crystal  space group  system  method  integrated spin density summed over all N sites [electrons]  integrated spin density summed over all Nb sites [electrons]  integrated spin density summed over all Si sites [electrons]
beta-Si3N4  P63/m  point defect Nb(Si), Q = 0, S = 1/2, point group ~Cs  DD-PBE0 on HSE06 geometries  0.19  0.72  0.09